First-principles data

formula; symmetry; functional; result
cubic Mo₃AuN; Pm3̄m, no. 221; r²SCAN; "R(450 nm) 56 %; R(550 nm) 62 %; R(633 nm) 62 %; R(650 nm) 63 %"
monoclinic Ba₃Zn₂Sn₄; C2/m, no. 12; r²SCAN; "first-neighbor distance r(Zn–Sn) 2.64 angstrom; first-neighbor distance r(Ba–Sn) 3.60 angstrom; first-neighbor distance r(Ba–Zn) 3.62 angstrom"